* Sc5Mg2Rh2Pt (space group P4/mbm): DFT-r2SCAN width of the hyperbolic region 0.00 eV, mean ε2 over 800–2500 nm (interband only, no Drude term) 39
* MnInAlS4 (space group Imma): DFT-r2SCAN In quadrupolar coupling constant CQ (absolute value) 37.8 MHz, highest-frequency In NQR line 5.90 MHz, electric field gradient (EFG) Vzz at aluminum nuclei -0.77 ×10²¹ V/m², asymmetry parameter η of the Al EFG tensor 0.84, Al quadrupolar coupling constant CQ (absolute value) 2.73 MHz, highest-frequency Al NQR line 0.741 MHz
* C32H30Ag2N4O8 (space group P-1): r2SCAN + SOC Eg (r2SCAN+SOC) 1.62 eV
* C16H16N2O10Zn (space group P1): r2SCAN+rVV10 stiffness matrix element C11 35.1 GPa, stiffness matrix element C12 27.9 GPa, stiffness matrix element C13 22.4 GPa, stiffness matrix element C22 68.9 GPa, stiffness matrix element C23 20.3 GPa, stiffness matrix element C33 32.8 GPa
* HfCu2Al5 (space group I4/mmm): DFT-r2SCAN mean ε2 over 800–2500 nm (interband only, no Drude term) 32
* BaRhH3 (space group C2221): r2SCAN shifted to the HSE06 gap refractive index for 589 nm light polarised parallel to the a-axis 3.36, nb(589 nm) 2.66, index of refraction along c at a wavelength of 589 nm 3.12
* Mn2PtAl (space group I-4m2): DFT-r2SCAN atomic volume 14 Å³ per atom
* ScTaP (space group Pnma): DFT-r2SCAN atomic volume 17 Å³ per atom
* Ba2In2Bi2P (space group C2/m): r2SCAN+rVV10 imaginary dielectric function ε2 (interband only) at 0.5 eV 34, imaginary dielectric function ε2 (interband only) at 0.75 eV 18, imaginary dielectric function ε2 (interband only) at 1 eV 13, imaginary dielectric function ε2 (interband only) at 1.25 eV 12, imaginary dielectric function ε2 (interband only) at 1.5 eV 11, imaginary dielectric function ε2 (interband only) at 2 eV 9.4
* Cs5BiF2 (space group Cmcm): r2SCAN+rVV10 atomic volume 41 Å³ per atom
* Tl2RuW3O12 (space group C2/m): DFT-r2SCAN distance between the nearest tungsten and oxygen atoms 1.87 Å, distance between the nearest ruthenium and oxygen atoms 1.95 Å, distance between the nearest thallium and oxygen atoms 2.88 Å
* InNp2F8 (space group C2/m): r2SCAN+U largest on-site spin moment (sphere-integrated) 3.15 Bohr magnetons
* Mg3IrCu2In3 (space group P-62m): DFT-r2SCAN E_f -0.2 eV/atom
* magnesium carbodiimide (MgCN2) (space group P63/mmc): r2SCAN + SOC valence-band spin splitting Δv 0.00 meV, coefficient α of the SOC-induced valence-band spin splitting 0.00 eV Å, conduction-electron spin splitting 0.00 meV, SOC-induced spin-splitting parameter α (conduction band) 0.00 eV Å
* CeB4O6(OH)2Cl (space group Cc): r2SCAN+U magnetization 0.068 T
* C12H11ClN4O2 (space group P-1): r2SCAN+rVV10 electron effective mass 9.60 m₀
* Ni8As (space group I4/mmm): DFT-r2SCAN theoretical E_gap 0.0 eV
* Sr2CdO2Br2 (space group C2/m): DFT-r2SCAN E_f -2.3 eV/atom
* NaLiPbCl4 (space group Imma): r2SCAN+rVV10 shifted to the HSE06 gap threshold energy for direct absorption of 1 per micrometer 4.81 eV, theoretical energy difference ΔE (absorption onset minus band gap) 0.32 eV, threshold energy for direct absorption of 10 per micrometer 5.08 eV, α_direct at λ = 589 nm 0.00 per μm, η_max of an ideal 0.5 μm thick solar cell (direct transitions only) 0.0 %
* Sc8RhGa3 (space group P63mc): DFT-r2SCAN net magnetic moment μ 0.0 μ_B/atom
* Na2BiCrF8 (space group Cmmm): r2SCAN+U formation energy relative to the convex hull 72 meV per atom, ρ 4.44 g cm⁻³, DFT+SOC formation energy -2.809 eV/atom
* HfCu2Zn (space group Fm-3m): DFT-r2SCAN stiffness matrix element C11 181 GPa, stiffness matrix element C12 127 GPa, stiffness matrix element C44 79.1 GPa
* Hf2Pd2Ge (space group P4/mbm): DFT-r2SCAN volume-normalized absorption cross section of a small nanosphere in water (400–700 nm) 12 μm²/μm³, volume-normalized absorption cross section of a small nanosphere in water (700–1350 nm) 3.3 μm²/μm³
* C15H14FeO4 (space group Cc), 57Fe Mössbauer effect: r2SCAN+rVV10 Fe Mössbauer isomer shift with respect to α-iron 0.41 mm/s, Mössbauer quadrupole splitting of iron 1.84 mm/s, electric field gradient (EFG) Vzz at iron nuclei 10.9 ×10²¹ V/m², asymmetry parameter η of the Fe EFG tensor 0.27